Calculated properties

| formula | space group | theory | volume [Å³ per atom] |
|---|---|---|---|
| CoN | F-43m | HISS | 9.1 |